Calculated properties

MoCrAs3P (Cm) was studied in r2SCAN, where its mean As–neighbor distance (6 nearest neighbors) equals 2.612 Å and its mean P–neighbor distance (6 nearest neighbors) equals 2.502 Å.

Within r2SCAN, LaY5As5P (Cm) is found to have a mean As–neighbor distance (6 nearest neighbors) of 2.940 Å and a mean P–neighbor distance (6 nearest neighbors) of 2.901 Å.